- diamond cubic elemental silicon, Si self-interstitial next to substitutional Sb, most favourable atomic arrangement for each defect charge: HSE V_rel (q = 0) 23.6 Å3, biaxial strain coefficient of the defect formation energy ((001) plane, tensile positive), lowest value over all orientations, charge state 0 -294 meV/%, max. slope of formation energy vs. (001) biaxial tensile strain across orientational variants of the defect, charge 0 42 meV/%, lowest slope of formation energy vs. tensile strain among defect orientations, uniaxial stress along [110], charge 0 -182 meV/%, strain sensitivity of the defect formation energy under [110] uniaxial tensile stress, signed maximum over orientations (q = 0) 26 meV/%